Crystal & System & Method & Remark & Result \\
\hline
(111)-oriented silicon in which every top surface atom carries one H atom & etch step (*Si)3Si• + CH3F(g) → (*Si)3SiF + CH3(g) (the dangling bond taking F from CH3F), 1.15 nm² cell & HSE06-D3(BJ)//r2SCAN+rVV10 with a ωB97M-V cluster correction & not checked against measurements & adsorption energy before reaction (negative if bound) -0.14 eV; reaction energy (from the separated reactants to the separated products) -0.94 eV; reaction energy (from the separated reactants to the adsorbed products, before desorption) -1.06 eV; desorption energy of the gaseous product 0.12 eV \\
α-cristobalite SiO2(101) with 4.9 single silanols per nm² & reaction O-SiMe3* + [AlMe2(OiPr)]2 → O-Al2Me3(OiPr)2* + SiMe4 (inhibitor's displacement; following O-H* + SiMe3(NMe2) → O-SiMe3* + HNMe2; the grafted Si is bonded to one O of the surface), 1.63 nm² cell & ωB97M-V//r2SCAN+rVV10 & not checked against measurements & adsorption energy before reaction (negative if bound) -1.00 eV; reaction energy (from the separated reactants to the separated products) -0.98 eV; reaction energy (from the separated reactants to the separated products, at the best site found) -1.07 eV; reaction energy (from the separated reactants to the adsorbed products, before desorption) -1.32 eV; desorption energy of the gaseous product 0.33 eV \\
Si(110) surface with all other surface sites capped by H & reaction Si2H6(g) → Si2H5* + H* (dissociative adsorption) at two bonded surface atoms (bare Ge and bare Ge), 1.25 nm² cell & HSE06-D3(BJ)//r2SCAN+rVV10 & not checked against measurements & adsorption energy before reaction (negative if bound) -0.58 eV; reaction energy (from the separated reactants to the product) -1.98 eV \\
Ge(100)-(2×1), with one H on each dimer atom & reaction Ge-H* + Hf(NMe2)4 → Ge-Hf(NMe2)3* + HNMe2 (ligand exchange on a hydrogen-ended surface), 1.28 nm² cell & ωB97M-V//r2SCAN+rVV10 & not checked against measurements & adsorption energy before reaction (negative if bound) -0.80 eV; reaction energy (from the separated reactants to the separated products) -0.55 eV; reaction energy (from the separated reactants to the adsorbed products, before desorption) -0.97 eV; desorption energy of the gaseous product 0.42 eV \\